Simulation summary

(1 0 0) VCoRuSi surface (P4/nmm, No. 129) by DFT-r2SCAN => work function 4.60 eV
(1 1 0) YCoGe2 surface (Cmcm, No. 63), NSP calculation by DFT-r2SCAN => work function 3.45 eV
(1 1 1) MgNiPd2 surface (P4/mmm, No. 123) by DFT-r2SCAN => work function 4.20 eV
(10-10) HfNbMn3Zn surface (P63mc, No. 186) by DFT-r2SCAN => work function 3.90 eV
cobalt monosilicide (CoSi) (P21/c, No. 14), (1 0 0) face, NSP calculation by DFT-r2SCAN => work function 4.59 eV; vs measured: CoSi (P213): work function 4.87 eV (polycrystal)
(1 1 -1) Tm4B3C4 surface (P-1, No. 2) by DFT-r2SCAN => work function 3.07 eV
Ti2NbSn (P42/mmc), (112) surface by DFT-r2SCAN => work function 3.80 eV
(11-20) Mn6InSb surface (P-6m2, No. 187) by DFT-r2SCAN => work function 3.96 eV
Zr5Pt3C (P63/mcm), (11-20) surface by DFT-r2SCAN => work function 4.15 eV